Relaxed structures from a DFT study of these cases:
- an O vacancy with added S near the interface of amorphous SiO2 on amorphous InGaZnO4
- an O vacancy near the interface of amorphous SiO2 on amorphous InGaZnO4

They can include metastable forms and reference structures, such as a clean host or a free molecule. Learned potentials proposed many of the starting structures, and made any amorphous part.

A periodic cell (Ga20In20O149SSi35Zn20, charge +4), relaxed in HSE06:
245
Lattice="11 0 0 0 11 0 0 0 26.3236" pbc="T T T"
O 4.743 10.317 0.018
Si 9.323 10.171 0.112
O 7.667 10.134 0.214
O 6.694 1.92 0.454
Zn 0.388 5.781 0.508
O 1.583 7.471 0.504
O 9.927 0.599 0.617
Zn 8.746 2.178 0.602
O 4.599 3.71 0.629
O 2.063 2.399 0.749
O 1.977 10.347 0.658
Ga 6.213 0.196 0.769
In 5.342 5.809 0.845
O 9.45 6.088 0.882
O 9.979 9.062 1.116
O 6.453 7.699 1.224
In 0.887 0.821 1.576
Ga 0.826 8.702 1.74
In 8.554 7.605 1.792
Zn 2.879 3.734 2.031
O 0.965 4.685 2.069
O 9.024 3.169 2.211
Zn 5.279 8.889 2.474
O 6.075 10.718 2.535
O 3.295 8.692 2.613
O 4.436 5.505 2.659
Ga 10.678 3.558 2.844
O 0.03 7.482 2.969
O 0.856 10.138 3.02
O 0.442 1.923 3.258
O 5.929 2.758 3.254
Zn 7.845 2.471 3.531
Zn 3.796 7.108 3.646
O 8.242 8.519 3.587
O 3.288 0.616 3.669
Zn 0.784 5.869 3.725
Ga 5.559 4.494 3.752
Ga 2.557 9.908 3.797
O 7.101 5.504 3.89
Zn 7.559 10.259 3.902
O 2.885 3.544 3.998
In 5.239 1.029 4.111
O 8.602 0.822 4.269
O 5.333 8.158 4.356
O 10.421 4.467 4.455
O 2.414 6.292 4.686
In 10.066 8.164 4.696
In 10.674 0.653 4.78
Zn 6.964 7.314 4.848
Ga 2.653 1.994 4.915
In 8.479 4.886 5.333
O 6.3 10.804 5.38
O 4.887 4.631 5.493
O 2.651 9.099 5.464
O 7.378 3.038 5.56
Ga 3.042 4.813 5.605
O 1.561 0.818 5.734
O 8.662 6.938 5.748
O 10.412 9.854 5.73
O 4.282 1.96 6.009
O 0.278 7.006 5.994
Zn 5.107 9.256 6.03
Zn 10.834 3.607 6.287
Ga 2.057 7.467 6.299
O 10.035 1.825 6.434
O 1.84 3.597 6.428
In 7.95 1.131 6.473
Ga 5.778 3.343 6.534
O 6.143 7.89 7.099
O 9.501 4.768 7.165
O 3.215 6.144 7.156
In 1.988 10.41 7.179
Ga 10.021 6.599 7.352
Zn 9.965 9.763 7.625
O 4.164 10.143 7.574
O 6.099 1.809 7.692
O 6.353 4.68 7.733
O 8.075 10.447 7.704
Ga 4.483 0.947 7.756
Zn 5.128 6.345 7.79
O 1.752 8.486 7.906
Ga 2.036 3.007 8.148
Ga 7.478 8.693 8.079
O 9.214 8.039 8.226
O 2.784 1.373 8.498
Zn 10.27 1.562 8.463
O 0.335 10.86 8.472
O 8.399 2.187 8.552
O 0.329 6.109 8.648
Ga 7.668 3.934 8.815
O 0.405 3.141 8.966
In 2.074 7.045 9.324
S 3.575 4.229 9.426
Ga 6.825 1.366 9.49
Ga 10.609 4.727 9.575
O 5.051 0.568 9.708
O 8.795 5.054 9.731
O 4.179 7.389 9.677
O 6.804 8.931 9.798
In 4.718 9.467 9.758
Zn 0.869 9.767 10.096
O 6.644 3.139 10.219
O 2.511 5.108 10.165
O 3.854 3.216 10.599
O 2.81 10.12 10.731
In 3.184 1.135 10.781
O 6.279 5.873 10.885
O 7.591 0.587 10.976
O 1.303 8.053 11.032
O 10.274 10.417 10.952
In 8.337 9.604 11.09
O 0.131 5.047 11.335
Ga 8.069 5.83 11.284
O 9.755 2.474 11.444
Ga 4.906 6.926 11.375
Zn 1.627 3.848 11.598
Zn 5.483 4.193 11.666
O 8.969 7.372 11.716
O 1.351 1.835 11.801
Ga 10.623 0.968 11.894
In 7.78 2.481 11.931
O 4.777 8.656 12.022
In 0.138 6.969 12.376
O 8.112 4.487 12.529
O 4.305 5.654 12.616
Zn 10.05 4.039 12.696
In 2.677 9.005 12.739
O 5.884 2.681 12.845
O 3.604 1.227 12.872
O 7.661 9.466 13.083
O 2.171 6.935 13.344
O 2.326 4.171 13.38
O 5.958 0.141 13.541
O 9.917 0.194 13.496
Ga 5.781 9.206 13.549
Si 5.037 1.463 13.571
Si 3.06 5.604 13.717
Zn 8.581 7.854 13.657
O 10.466 8.509 13.692
O 1.356 10.349 13.668
O 10.338 5.658 13.807
Zn 7.927 0.16 14.029
In 1.924 2.1 13.989
O 10.801 2.742 14.076
O 6.441 7.558 14.211
Si 10.851 9.998 14.16
O 8.134 2.124 14.449
O 4.081 9.327 14.479
O 4.819 2.058 15.03
Si 9.595 2.604 15.13
In 6.456 3.219 15.296
O 3.502 5.597 15.287
Si 9.756 5.57 15.289
O 6.357 5.154 15.37
O 8.533 6.672 15.354
Si 6.863 6.639 15.471
O 9.152 4.091 15.648
O 10.416 10.099 15.736
O 2 2.108 15.966
Si 4.061 9.782 16.054
O 9.91 1.616 16.349
O 10.931 5.896 16.293
O 5.471 10.572 16.27
O 2.779 10.661 16.429
O 7.962 10.931 16.452
Si 9.595 0.07 16.725
Si 3.582 5.158 16.858
O 6.5 7.362 16.857
O 4.505 3.813 16.99
Si 2.424 1.094 17.119
O 4.132 8.544 17.06
Si 6.544 0.248 17.237
O 6.296 1.905 17.296
O 2.091 4.924 17.443
Si 0.616 5.554 17.695
O 4.366 6.175 17.846
Si 5.186 7.559 17.781
O 3.745 1.516 17.994
Si 4.909 2.601 17.976
O 1.25 0.964 18.211
O 9.931 10.781 18.256
O 0.714 7.002 18.383
O 10.657 4.566 18.546
O 6.478 10.695 18.736
Si 10.936 0.753 19.105
O 5.774 8.173 19.169
O 10.071 2.104 19.335
O 5.356 3.149 19.417
O 2.697 8.101 19.704
Si 10.347 3.613 19.814
Si 1.248 7.398 19.831
Si 5.901 9.654 19.849
O 4.396 10.004 20.33
O 3.106 4.008 20.398
O 0.339 0.086 20.501
O 0.255 8.442 20.554
O 0.646 3.527 20.748
Si 4.679 3.893 20.683
O 9.113 4.186 20.731
O 1.387 6.05 20.699
O 5.212 5.41 20.881
Si 3.404 8.884 20.932
Si 1.789 4.562 21.131
O 6.786 9.774 21.185
Si 0.687 9.78 21.366
O 4.136 7.746 21.838
O 2.256 9.664 21.754
O 4.935 3.049 22.031
Si 5.031 6.436 22.116
Si 8.808 4.023 22.309
O 6.521 6.938 22.445
O 7.49 3.15 22.575
O 1.978 4.61 22.724
O 10.893 9.851 22.748
Si 6.807 10.416 22.689
O 6.112 0.873 22.773
Si 6.087 2.457 22.988
O 10.119 3.407 23.016
O 8.927 8.092 22.958
O 8.383 10.674 22.994
O 8.571 5.454 23.148
Si 7.862 6.945 23.29
O 4.383 5.587 23.373
Si 9.472 9.568 23.392
O 6.163 9.437 23.782
Si 2.939 5.046 23.915
O 5.731 2.823 24.54
Si 10.551 3.411 24.571
O 2.318 6.331 24.705
O 0.728 2.336 24.837
O 2.966 3.718 24.873
O 7.519 6.992 24.897
O 2.88 9.067 25.013
O 9.728 9.668 24.982
O 2.984 0.929 25.122
O 10.85 4.906 25.151
O 9.125 3.121 25.339
Si 2.243 2.37 25.437
In 8.653 5.231 25.542
In 6.089 8.524 25.547
Si 2.751 7.568 25.648
Si 3.137 10.463 25.841
Si 5.881 3.204 26.099
O 4.318 7.257 26.075
O 6.801 4.571 26.275

A periodic cell (Ga20In20O149SSi35Zn20, charge +4), relaxed in HSE06:
245
Lattice="11 0 0 0 11 0 0 0 26.3236" pbc="T T T"
Si 9.279 10.127 0.108
O 7.624 10.111 0.184
O 6.672 1.897 0.455
Zn 0.367 5.732 0.489
O 1.537 7.452 0.512
O 9.893 0.555 0.599
Zn 8.722 2.138 0.585
O 4.567 3.683 0.62
O 1.962 10.34 0.637
O 2.035 2.375 0.725
Ga 6.178 0.176 0.75
In 5.315 5.787 0.828
O 9.432 6.035 0.878
O 9.912 9.023 1.129
O 6.449 7.659 1.223
In 0.859 0.79 1.542
Ga 0.735 8.648 1.742
In 8.542 7.523 1.836
Zn 2.848 3.705 2.014
O 0.923 4.637 2.054
O 8.995 3.12 2.197
Zn 5.276 8.85 2.456
O 6.049 10.69 2.513
O 4.412 5.463 2.637
O 3.301 8.661 2.554
Ga 10.646 3.504 2.839
O 10.933 7.43 2.964
O 0.837 10.087 2.992
O 0.418 1.871 3.231
O 5.911 2.728 3.213
Zn 7.831 2.395 3.512
O 3.26 0.592 3.641
Zn 3.773 7.081 3.606
O 8.225 8.478 3.614
Ga 5.567 4.469 3.709
Zn 0.711 5.817 3.706
Ga 2.56 9.871 3.724
O 7.092 5.5 3.851
Zn 7.509 10.211 3.88
O 2.83 3.51 3.985
In 5.21 1.01 4.084
O 8.606 0.735 4.24
O 5.301 8.126 4.332
O 10.375 4.409 4.454
O 2.361 6.257 4.591
In 10.677 0.58 4.749
In 10.04 8.109 4.732
Zn 6.947 7.313 4.843
Ga 2.635 1.96 4.906
In 8.428 4.835 5.313
O 6.258 10.77 5.342
O 4.88 4.609 5.449
O 2.667 9.048 5.393
O 7.36 2.966 5.488
Ga 3.011 4.784 5.529
O 1.548 0.804 5.733
O 10.57 9.77 5.747
O 8.639 6.877 5.762
O 4.255 1.96 5.972
O 0.252 6.89 5.984
Zn 5.025 9.281 6.006
Ga 2.042 7.408 6.22
Zn 10.812 3.555 6.291
In 7.947 1.077 6.434
O 10.034 1.772 6.366
Ga 5.757 3.27 6.48
O 1.812 3.663 6.465
O 3.294 6.169 6.979
O 6.14 7.904 6.988
In 1.927 10.29 7.075
O 9.391 4.681 7.187
Zn 5.217 6.223 7.316
Ga 9.997 6.514 7.367
O 6.467 4.674 7.54
O 6.08 1.731 7.611
Zn 10.003 9.667 7.629
O 4.049 10.216 7.566
O 8.139 10.355 7.581
Ga 4.379 1.025 7.801
O 1.734 8.372 7.839
Ga 7.464 8.662 8.02
O 9.189 7.964 8.226
Ga 1.981 3.271 8.251
Zn 10.306 1.476 8.379
O 8.426 2.112 8.442
O 0.384 10.79 8.447
O 2.848 1.717 8.628
Ga 7.823 3.932 8.62
O 0.315 6.01 8.645
O 0.289 3.102 8.925
O 2.651 4.713 9.313
In 2.088 6.918 9.256
Ga 6.792 1.416 9.4
O 5.023 0.592 9.701
Ga 10.633 4.66 9.667
O 8.825 5.041 9.743
O 6.776 8.974 9.72
S 4.168 4.264 9.823
O 4.075 7.429 9.752
In 4.664 9.495 9.804
O 6.671 3.209 9.987
Zn 0.894 9.755 10.124
In 3.206 1.235 10.824
O 2.777 10.21 10.787
O 7.571 0.666 10.909
O 10.269 10.481 10.899
O 3.651 3.324 11.014
O 1.343 8.003 10.981
In 8.32 9.684 10.982
Ga 8.157 5.924 11.234
O 0.335 5.02 11.347
O 6.377 6.108 11.352
Ga 4.793 6.904 11.376
O 9.709 2.537 11.482
In 7.68 2.66 11.717
Zn 1.845 3.875 11.688
O 9.089 7.427 11.686
Ga 10.611 1.023 11.872
O 1.324 1.854 11.894
O 4.741 8.702 12.024
In 0.169 7.006 12.389
O 8.14 4.573 12.521
Zn 10.121 4.025 12.716
O 4.259 5.834 12.841
In 2.691 9.073 12.767
O 3.635 1.326 12.945
O 5.951 2.836 12.886
Zn 6.045 4.873 12.931
O 7.626 9.514 12.958
O 9.922 0.22 13.467
O 5.98 0.261 13.511
O 2.097 7.04 13.47
Ga 5.776 9.31 13.498
Si 5.086 1.617 13.592
O 2.265 4.278 13.555
Zn 8.57 7.945 13.612
O 10.446 8.543 13.716
O 1.356 10.372 13.717
Zn 7.942 0.284 13.795
O 10.33 5.661 13.794
Si 2.98 5.713 13.878
In 1.916 2.113 14.027
O 10.805 2.771 14.153
Si 10.842 10.034 14.173
O 6.487 7.722 14.329
O 4.114 9.438 14.476
O 8.155 2.112 14.571
O 6.406 5.147 14.94
O 4.887 2.17 15.074
Si 9.607 2.613 15.203
Si 9.764 5.576 15.282
O 3.474 5.706 15.439
Si 6.88 6.626 15.432
O 8.539 6.673 15.358
In 6.57 3.2 15.495
O 9.118 4.115 15.687
O 10.404 10.151 15.742
O 2.029 2.071 16
Si 4.125 9.819 16.066
O 10.957 5.867 16.279
O 5.499 10.661 16.304
O 9.949 1.653 16.439
O 2.83 10.628 16.546
O 7.992 10.958 16.592
Si 9.616 0.097 16.78
O 6.457 6.972 16.93
Si 3.536 5.189 16.98
O 4.288 8.509 16.965
O 4.582 3.912 17.067
Si 2.455 1.087 17.17
Si 6.571 0.289 17.302
O 6.338 1.967 17.37
O 2.05 4.853 17.52
Si 0.583 5.534 17.712
Si 5.194 7.494 17.813
O 3.779 1.565 18.015
Si 4.928 2.651 18.032
O 4.219 6.227 18.018
O 1.307 0.993 18.29
O 10.016 10.761 18.288
O 0.697 6.993 18.378
O 10.584 4.574 18.547
O 6.444 10.751 18.799
Si 10.973 0.76 19.149
O 5.832 8.188 19.135
O 10.074 2.095 19.357
O 5.369 3.155 19.484
O 2.675 8.13 19.692
Si 10.312 3.613 19.82
Si 1.232 7.415 19.819
Si 5.903 9.651 19.867
O 4.397 9.975 20.349
O 3.088 4.013 20.41
O 0.24 8.463 20.54
O 0.353 0.111 20.56
O 0.619 3.565 20.745
Si 4.653 3.886 20.733
O 9.066 4.168 20.729
O 1.386 6.076 20.697
O 5.203 5.393 20.925
Si 3.385 8.873 20.943
Si 1.771 4.585 21.132
O 6.79 9.742 21.202
Si 0.68 9.777 21.388
O 4.104 7.721 21.837
O 2.247 9.647 21.779
O 4.877 3.024 22.073
Si 5.008 6.427 22.147
Si 8.766 3.998 22.306
O 6.495 6.939 22.466
O 7.444 3.132 22.569
O 1.954 4.63 22.724
Si 6.795 10.391 22.703
O 6.094 0.845 22.766
O 10.879 9.821 22.767
O 8.912 8.063 22.947
Si 6.052 2.426 22.998
O 10.08 3.372 23
O 8.369 10.649 23.021
O 8.537 5.427 23.146
Si 7.844 6.924 23.295
O 4.36 5.585 23.406
Si 9.456 9.533 23.401
O 6.138 9.415 23.788
Si 2.91 5.037 23.928
O 5.705 2.783 24.549
Si 10.521 3.377 24.553
O 2.287 6.305 24.739
O 0.702 2.306 24.812
O 2.938 3.694 24.859
O 7.509 6.97 24.901
O 2.846 9.042 25.005
O 9.707 9.602 24.992
O 2.964 0.909 25.09
O 10.822 4.873 25.128
O 9.099 3.088 25.327
Si 2.217 2.343 25.415
In 8.627 5.197 25.537
In 6.082 8.505 25.556
Si 2.72 7.556 25.666
Si 3.114 10.446 25.819
Si 5.854 3.176 26.103
O 4.29 7.25 26.088
O 6.773 4.545 26.267
O 4.719 10.3 26.315

A periodic cell (Ga20In20O149SSi35Zn20, charge +3, net moment 1 μB), relaxed in HSE06:
245
Lattice="11 0 0 0 11 0 0 0 26.3236" pbc="T T T"
O 4.759 10.263 0.043
Si 9.335 10.107 0.075
O 7.652 9.969 0.239
O 9.815 0.56 0.406
O 6.723 1.873 0.42
Zn 0.497 5.76 0.437
Zn 8.832 2.125 0.499
O 4.674 3.745 0.569
O 1.578 7.466 0.558
Ga 6.261 0.139 0.722
O 2.143 2.465 0.696
In 5.447 5.765 0.903
O 9.599 6 0.896
O 2.153 10.408 0.856
O 6.69 7.429 1.129
O 10.069 9.069 1.122
In 8.723 7.587 1.714
Zn 2.99 3.842 1.894
Ga 0.892 8.75 1.888
O 9.03 3.2 2.091
O 1.032 4.705 2.111
In 1.866 1.008 2.184
O 5.956 10.763 2.482
O 4.238 5.413 2.626
Zn 4.482 9.421 2.657
Ga 10.66 3.58 2.763
O 2.635 8.479 2.872
O 5.898 2.772 3.133
O 10.859 7.551 3.132
O 0.679 10.287 3.15
O 0.448 2.034 3.345
Zn 7.772 2.47 3.299
O 3.125 2.522 3.412
O 3.446 10.93 3.444
O 8.104 8.549 3.472
O 6.947 5.445 3.619
Ga 5.411 4.423 3.73
Zn 0.72 5.912 3.681
Zn 3.579 6.965 3.67
Zn 7.414 10.332 3.73
O 8.522 0.868 4.122
In 4.981 1.189 4.051
Zn 6.707 7.301 4.121
Ga 2.153 9.854 4.182
O 5.04 8.229 4.27
O 10.265 4.573 4.358
In 10.574 0.605 4.62
In 9.699 8.163 4.793
O 2.278 6.159 4.882
Ga 2.461 2.22 5.115
In 8.324 4.833 5.17
O 6.252 10.937 5.263
O 4.73 4.714 5.435
O 1.639 0.589 5.47
O 7.187 3.115 5.495
O 8.098 6.858 5.665
O 2.256 9.019 5.762
O 9.985 9.923 5.761
O 4.173 1.918 5.943
Zn 5.187 9.395 5.946
O 1.725 3.621 6.051
Zn 10.792 3.698 6.13
O 10.898 7.083 6.143
O 9.999 1.913 6.225
Ga 1.693 7.39 6.232
In 7.873 1.215 6.251
Ga 3.04 4.957 6.295
Ga 5.5 3.474 6.693
Zn 6.626 6.527 7.006
O 9.36 4.791 7.172
O 6.175 8.298 7.256
In 2.037 10.549 7.304
O 2.601 6.391 7.448
O 4.119 10.222 7.394
O 6.103 1.894 7.617
O 6.606 4.776 7.585
Ga 9.886 6.538 7.59
Ga 4.535 0.961 7.727
O 3.852 3.986 7.741
Zn 10.31 9.631 7.651
O 7.805 10.837 7.936
Zn 10.431 1.749 8.196
O 9.127 8.148 8.152
Ga 7.516 9.059 8.223
O 1.317 8.777 8.341
O 0.318 0.091 8.402
O 8.586 2.26 8.495
O 2.872 1.341 8.577
Ga 7.892 3.952 8.605
Ga 2.557 3.164 8.698
O 0.702 3.272 8.897
O 0.086 6.121 8.931
Ga 7.074 1.169 9.203
S 4.751 7.088 9.171
In 1.844 7.05 9.335
O 5.188 0.506 9.688
Ga 10.695 4.541 9.781
O 6.687 3.17 9.944
O 8.866 4.902 9.916
O 6.991 8.959 10
In 4.892 9.466 10.03
O 3.726 6.348 10.101
Zn 0.992 9.767 10.073
O 3.367 3.29 10.487
In 3.306 1.145 10.832
O 7.751 0.609 10.879
Zn 5.207 4.047 10.896
O 2.961 10.1 10.877
O 10.403 10.38 10.949
O 6.272 5.851 11.195
O 1.395 8.034 11.169
In 8.479 9.664 11.247
O 9.868 2.551 11.396
O 0.459 4.954 11.417
Ga 8.094 5.741 11.402
In 7.82 2.545 11.595
Zn 1.942 3.737 11.723
Ga 10.674 0.974 11.85
O 9.044 7.257 11.825
O 1.391 1.715 11.908
O 4.863 8.502 12.139
O 5.87 2.689 12.463
Ga 5.392 6.738 12.517
In 0.263 6.886 12.454
O 8.121 4.377 12.711
Zn 10.23 3.946 12.768
In 2.703 8.931 12.79
O 3.671 1.268 12.955
O 4.373 5.38 13.058
O 7.697 9.431 13.256
O 9.958 0.141 13.432
O 6.021 0.208 13.438
Si 5.155 1.587 13.489
O 2.227 6.85 13.452
O 2.236 4.096 13.598
Ga 5.795 9.352 13.592
Zn 8.751 7.87 13.705
O 10.596 8.499 13.716
O 10.339 5.617 13.819
O 1.444 10.357 13.761
Si 3.01 5.486 13.96
Zn 7.961 0.205 14.127
In 1.919 1.931 14.061
O 6.339 7.383 14.081
O 10.854 2.691 14.162
Si 10.917 10.013 14.172
O 8.241 2.113 14.346
In 6.743 3.651 14.383
O 4.14 9.287 14.524
O 5.245 2.33 14.881
Si 9.602 2.583 15.159
Si 9.766 5.554 15.309
O 8.524 6.681 15.31
O 3.377 5.628 15.519
Si 6.853 6.642 15.484
O 9.129 4.091 15.617
O 6.359 5.163 15.571
O 10.428 10.123 15.727
O 2.084 2.068 16.026
Si 4.091 9.76 16.108
O 5.5 10.561 16.242
O 10.935 5.884 16.31
O 9.894 1.616 16.394
O 2.794 10.622 16.438
O 7.98 10.898 16.432
Si 9.598 0.06 16.749
O 6.474 7.514 16.759
Si 3.557 5.119 17.047
O 4.367 3.742 17.103
O 4.134 8.543 17.141
Si 2.477 1.045 17.184
Si 6.562 0.23 17.259
O 6.317 1.818 17.41
O 2.061 4.996 17.665
Si 0.561 5.585 17.766
Si 5.215 7.552 17.813
O 4.462 6.145 17.919
O 3.809 1.416 18.038
Si 4.961 2.546 17.989
O 1.285 0.893 18.249
O 9.954 10.741 18.266
O 0.565 7.053 18.422
O 10.579 4.56 18.533
O 6.551 10.55 18.711
Si 10.959 0.709 19.131
O 5.844 8.09 19.201
O 10.109 2.068 19.316
O 5.374 3.109 19.443
O 2.645 8.111 19.68
Si 10.342 3.581 19.801
Si 1.198 7.41 19.848
Si 5.944 9.586 19.867
O 4.419 9.94 20.282
O 3.122 3.989 20.437
O 0.334 0.061 20.541
O 1.384 6.033 20.647
O 0.238 8.433 20.632
O 0.659 3.533 20.713
Si 4.7 3.849 20.7
O 9.089 4.111 20.693
O 5.242 5.364 20.893
Si 3.402 8.856 20.907
Si 1.797 4.563 21.133
O 6.786 9.715 21.222
Si 0.699 9.771 21.428
O 4.13 7.699 21.788
O 2.283 9.655 21.755
O 4.949 2.994 22.041
Si 5.045 6.406 22.109
Si 8.816 3.952 22.278
O 6.526 6.925 22.435
O 7.518 3.053 22.546
O 1.964 4.681 22.724
Si 6.814 10.346 22.738
O 6.114 0.801 22.786
O 8.955 8.032 22.823
O 10.914 9.841 22.814
Si 6.108 2.391 22.981
O 10.158 3.366 22.951
O 8.586 5.396 23.048
O 8.396 10.605 23.021
Si 7.908 6.882 23.219
O 4.393 5.577 23.37
Si 9.474 9.473 23.391
O 6.18 9.373 23.84
Si 2.958 5.025 23.928
O 5.763 2.78 24.52
Si 10.591 3.392 24.51
O 0.756 2.309 24.768
O 3.002 3.648 24.799
O 2.391 6.279 24.807
O 7.634 6.931 24.829
O 9.644 9.407 24.985
O 2.985 0.872 25.122
O 10.924 4.882 25.088
O 2.826 9.046 25.098
O 9.154 3.144 25.26
Si 2.25 2.322 25.398
In 8.722 5.218 25.558
In 6.223 8.432 25.618
Si 2.78 7.545 25.745
Si 3.158 10.439 25.896
Si 5.954 3.179 26.067
O 6.884 4.521 26.239
O 4.339 7.278 26.221

A periodic cell (Ga20In20O149SSi35Zn20, charge +3, net moment 1 μB), relaxed in HSE06:
245
Lattice="11 0 0 0 11 0 0 0 26.3236" pbc="T T T"
Si 9.318 10.088 0.098
O 4.726 10.264 0.068
O 7.628 9.957 0.223
O 9.785 0.542 0.448
O 6.71 1.872 0.401
Zn 8.831 2.126 0.533
O 4.655 3.742 0.548
Zn 0.46 5.762 0.515
O 1.565 7.458 0.545
Ga 6.251 0.141 0.701
O 2.148 2.471 0.725
In 5.401 5.772 0.853
O 2.099 10.398 0.855
O 9.556 6.005 0.95
O 6.64 7.435 1.11
O 10.021 9.044 1.161
In 8.635 7.574 1.764
Zn 3.007 3.84 1.925
Ga 0.903 8.737 1.879
O 9.047 3.185 2.131
In 1.863 0.999 2.194
O 1.041 4.703 2.166
O 5.983 10.786 2.473
O 4.288 5.413 2.627
Zn 4.547 9.403 2.664
Ga 10.661 3.588 2.828
O 2.687 8.472 2.856
O 5.93 2.83 3.123
O 10.952 7.532 3.117
O 0.702 10.256 3.196
O 0.472 2.031 3.383
O 3.154 2.519 3.437
Zn 7.806 2.494 3.382
O 3.468 10.939 3.404
O 8.117 8.515 3.557
Ga 5.483 4.486 3.748
Zn 3.648 6.971 3.663
Zn 7.408 10.296 3.727
Zn 0.743 5.893 3.77
O 6.979 5.543 3.894
In 5.008 1.212 3.995
O 8.54 0.818 4.124
Ga 2.219 9.829 4.164
O 5.085 8.229 4.278
O 10.268 4.556 4.428
In 10.599 0.605 4.645
Zn 6.813 7.373 4.563
In 9.839 8.194 4.75
O 2.359 6.171 4.907
Ga 2.505 2.204 5.133
O 6.206 10.905 5.25
O 4.73 4.655 5.444
In 8.302 4.838 5.4
O 1.677 0.582 5.498
O 7.22 3.013 5.454
O 8.486 6.887 5.834
O 2.536 9.058 5.768
O 10.04 9.936 5.785
Zn 5.071 9.393 5.946
O 4.218 1.867 5.966
O 1.765 3.59 6.094
O 0.069 7.168 6.125
In 7.881 1.123 6.207
Zn 10.819 3.663 6.158
O 9.99 1.879 6.279
Ga 3.056 4.944 6.282
Ga 1.838 7.461 6.251
Ga 5.538 3.369 6.615
O 6.248 8.15 6.984
O 9.479 4.736 7.263
In 2.07 10.603 7.326
O 6.753 4.71 7.381
Ga 9.818 6.62 7.401
O 2.707 6.402 7.47
Zn 5.972 6.402 7.51
O 6.151 1.855 7.632
O 4.204 10.136 7.626
Zn 10.325 9.661 7.678
Ga 4.576 0.943 7.804
O 3.904 3.975 7.752
O 7.788 10.758 7.872
Ga 7.492 8.948 8.065
O 9.158 8.199 8.23
O 1.331 8.846 8.248
Zn 10.414 1.772 8.254
O 0.331 0.127 8.467
O 2.874 1.341 8.53
O 8.568 2.236 8.63
Ga 2.554 3.161 8.676
Ga 7.867 3.938 8.651
O 0.092 6.243 8.807
O 0.705 3.312 8.889
Ga 7.113 1.04 9.158
S 4.572 6.033 9.303
In 1.835 7.164 9.281
Ga 10.691 4.682 9.624
O 5.187 0.562 9.723
O 3.971 7.431 9.793
O 6.834 8.893 9.82
O 8.865 4.936 9.9
In 4.813 9.482 9.911
O 6.61 3.347 9.969
Zn 0.956 9.826 10.056
O 3.292 3.265 10.485
O 2.928 10.116 10.814
O 7.711 0.528 10.851
In 3.295 1.153 10.857
Zn 5.129 4.085 11.04
O 10.327 10.306 10.955
O 1.376 8.044 11.133
In 8.393 9.525 11.121
O 6.325 6.011 11.219
O 0.385 4.971 11.339
O 9.797 2.466 11.445
Ga 8.113 5.756 11.394
In 7.759 2.525 11.503
Zn 1.785 3.674 11.649
O 9.037 7.312 11.785
Ga 10.615 0.899 11.856
O 1.34 1.659 11.902
O 4.846 8.574 12.136
O 5.847 2.686 12.441
In 0.248 6.885 12.421
Ga 5.406 6.824 12.534
Zn 10.17 3.924 12.715
O 8.097 4.366 12.674
In 2.707 8.931 12.759
O 4.338 5.413 12.883
O 3.658 1.267 12.972
O 7.665 9.428 13.175
O 2.217 6.841 13.4
O 9.977 0.114 13.473
O 6.027 0.246 13.459
Si 5.143 1.611 13.498
O 2.237 4.081 13.502
Ga 5.771 9.406 13.591
Zn 8.745 7.911 13.688
O 10.601 8.464 13.742
O 10.317 5.603 13.775
O 1.451 10.317 13.755
Si 3.008 5.467 13.863
Zn 7.992 0.2 14.034
In 1.894 1.946 14.048
O 6.295 7.438 14.109
O 10.854 2.72 14.154
Si 10.933 9.977 14.197
O 8.25 2.094 14.343
In 6.798 3.648 14.383
O 4.121 9.313 14.522
O 5.244 2.385 14.868
Si 9.607 2.577 15.149
Si 9.748 5.554 15.268
O 8.507 6.685 15.263
O 3.421 5.582 15.415
O 6.334 5.184 15.513
Si 6.84 6.659 15.476
O 9.102 4.09 15.588
O 10.449 10.099 15.752
O 2.087 2.074 16.011
Si 4.085 9.775 16.106
O 5.497 10.574 16.231
O 10.902 5.886 16.284
O 9.907 1.607 16.38
O 7.986 10.887 16.439
O 2.786 10.629 16.452
Si 9.602 0.052 16.747
O 6.494 7.506 16.775
Si 3.567 5.113 16.967
O 4.378 3.742 17.071
O 4.143 8.554 17.13
Si 2.473 1.06 17.182
Si 6.568 0.226 17.252
O 6.322 1.816 17.399
O 2.061 5.002 17.564
Si 0.564 5.581 17.726
Si 5.213 7.552 17.803
O 4.449 6.148 17.855
O 3.807 1.434 18.031
Si 4.968 2.555 17.971
O 1.281 0.919 18.249
O 9.957 10.744 18.267
O 0.582 7.043 18.395
O 10.604 4.55 18.516
O 6.535 10.543 18.702
Si 10.957 0.715 19.13
O 5.826 8.082 19.203
O 10.097 2.07 19.314
O 5.383 3.131 19.418
O 2.648 8.095 19.677
Si 10.353 3.582 19.792
Si 1.197 7.399 19.83
Si 5.934 9.583 19.865
O 4.41 9.935 20.285
O 3.13 3.998 20.418
O 0.333 0.06 20.536
O 1.369 6.021 20.631
O 0.234 8.427 20.607
O 0.672 3.513 20.7
Si 4.708 3.86 20.681
O 9.116 4.124 20.697
O 5.246 5.375 20.885
Si 3.396 8.846 20.907
Si 1.8 4.555 21.118
O 6.781 9.722 21.217
Si 0.689 9.761 21.416
O 2.271 9.641 21.749
O 4.123 7.695 21.793
O 4.965 2.998 22.016
Si 5.041 6.404 22.111
Si 8.831 3.958 22.281
O 6.519 6.925 22.447
O 7.535 3.049 22.533
O 1.962 4.666 22.709
Si 6.807 10.349 22.735
O 6.116 0.809 22.789
O 8.949 8.031 22.839
O 10.903 9.831 22.802
Si 6.118 2.401 22.968
O 10.166 3.384 22.978
O 8.584 5.397 23.048
O 8.386 10.598 23.037
Si 7.905 6.877 23.226
O 4.386 5.565 23.365
Si 9.471 9.471 23.405
O 6.152 9.381 23.831
Si 2.943 5.026 23.918
O 5.766 2.808 24.502
Si 10.576 3.402 24.545
O 0.738 2.317 24.812
O 2.978 3.66 24.808
O 2.363 6.295 24.762
O 7.627 6.926 24.835
O 9.659 9.415 24.999
O 2.966 0.88 25.146
O 10.904 4.889 25.142
O 2.796 9.058 25.093
O 9.136 3.145 25.285
Si 2.239 2.334 25.423
In 8.714 5.227 25.59
In 6.207 8.432 25.6
Si 2.75 7.546 25.715
Si 3.127 10.439 25.909
Si 5.946 3.182 26.057
O 4.312 7.276 26.175
O 6.873 4.524 26.256
